Computed values

Compound, Case, Theory, Remark, Log10 of the reaction probability per collision (250 °C)
bare a-HfO₂, "reaction MoCl5 → MoCl4* + Cl*, 1.19 nm² cell, gas at 10 Pa", transition-state theory on HSE06-D3(BJ)//r2SCAN+rVV10, r2SCAN+rVV10 missed its lab check on sticking probabilities; an upper limit; no saddle was found; one patch of a glass that a learned potential made, 0.0